[scalar-relativistic r2SCAN] isolated Au⁰–Hg⁰ atom pair, lowest-lying electronic state obtained: highest occupied orbital energy (1 Å apart) = -6.02 eV, highest occupied orbital energy (1.1 Å apart) = -5.73 eV, highest occupied orbital energy (1.2 Å apart) = -5.52 eV, highest occupied orbital energy (1.3 Å apart) = -4.55 eV, highest occupied orbital energy (1.4 Å apart) = -3.86 eV, highest occupied orbital energy (1.5 Å apart) = -3.66 eV
[scalar-relativistic r2SCAN] isolated H⁰–Ne⁰ atom pair, lowest-lying electronic state obtained: highest occupied orbital energy (2 Å apart) = -7.66 eV, highest occupied orbital energy (2.2 Å apart) = -7.83 eV, highest occupied orbital energy (2.4 Å apart) = -7.93 eV
[scalar-relativistic r2SCAN] isolated K⁰–Cd⁰ atom pair, lowest-lying electronic state obtained: highest occupied orbital energy (2 Å apart) = -2.13 eV, highest occupied orbital energy (2.2 Å apart) = -2.02 eV, highest occupied orbital energy (2.4 Å apart) = -2.44 eV, highest occupied orbital energy (2.6 Å apart) = -2.45 eV, highest occupied orbital energy (2.8 Å apart) = -2.47 eV, highest occupied orbital energy (3 Å apart) = -2.50 eV
[scalar-relativistic r2SCAN] isolated He⁰–Mg⁰ atom pair, lowest-lying electronic state obtained: highest occupied orbital energy (0.05 Å apart) = -4.94 eV, highest occupied orbital energy (0.07 Å apart) = -4.87 eV, highest occupied orbital energy (0.1 Å apart) = -4.69 eV, highest occupied orbital energy (0.125 Å apart) = -4.55 eV, highest occupied orbital energy (0.15 Å apart) = -4.45 eV, highest occupied orbital energy (0.2 Å apart) = -4.34 eV